First-principles data

Formula & Symmetry & System & Functional & Remark & Result \\
\hline
CdSn3Se4 & P4/mmm & +3% shear strain between [100] and [001] & PET-OMat-S (machine-learned potential) & without LO-TO splitting & maximum zone-center phonon frequency (no LO-TO splitting) 140 cm⁻¹ \\
Hg5 Se4 Te1 & R3m & - & PET-OMAD-S (machine-learned potential) & - & V/N 30.0 Å³/atom \\
CsRbLi2Zn2O4 & C222 & - & DFT-PBEsol & - & V/N 14.4 Å³/atom \\
Ba1 Pt5 & P6/mmm & - & PET-OMat-S (machine-learned potential) & - & formation energy per atom -0.50 eV atom⁻¹ \\